{"formula": "SiC", "sg": "F-43m", "case": "substitutional Sc on the Si site at the C-core 90° Shockley partial, Burgers vector 1/6⟨112⟩, line along ⟨110⟩, glide plane (111), core structure: glide set, with the double-period reconstruction, one defect per 12.3 Å of line", "xc": "r²SCAN", "remark": "this method missed its lab check in Si", "binding energy to the dislocation (positive if they attract, Fermi level at mid-gap, charge 0 at the core and -1 in the bulk) [eV]": 1.49, "binding energy to the dislocation (positive if they attract, charge 0) [eV]": 2.04, "binding energy to the dislocation (positive if they attract, charge -1) [eV]": 1.44}
{"formula": "Si", "sg": "Fd-3m", "case": "Cr on Si's site at the Frank partial of interstitial type, Burgers vector 1/3⟨111⟩, line along ⟨110⟩, fault plane (111), core structure: 5/7 ring, with every atom fourfold, one defect per 15.4 Å of line", "xc": "HSE06 on r²SCAN geometries", "remark": "the same calculation in r2SCAN missed its lab check", "binding energy to the dislocation (positive if they attract, Fermi level 0.19 eV above the valence band) [eV]": 1.72, "binding energy to the dislocation (positive if they attract, Fermi level 0.8 eV above the valence band) [eV]": 1.87}
{"formula": "InP", "sg": "F-43m", "case": "bismuth on the phosphorus sublattice at the P-core 90° Shockley partial dislocation, Burgers vector 1/6⟨112⟩, line along ⟨110⟩, glide plane (111), core structure: glide set, with the double-period reconstruction, one defect per 16.7 Å of line", "xc": "HSE06 on r²SCAN geometries", "remark": "the same calculation in r2SCAN missed its lab check in Si", "binding energy to the dislocation (positive if they attract, charge 0) [eV]": 0.53}